Simulation summary

With r2SCAN, we obtain for Pb2Cd(BO3)2 (C2/m) a Pb 6s PDOS per atom integrated over occupied states of 1.9, a normalized first moment of the occupied Pb 6s projected density of states about the VBM of -5.55 eV, a Pb 6p PDOS per atom integrated over occupied states of 0.9, a normalized first moment of the occupied Pb 6p projected density of states about the VBM of -3.30 eV, a Cd 4d PDOS per atom integrated over occupied states of 9.9 and a normalized first moment of the occupied Cd 4d projected density of states about the VBM of -6.62 eV.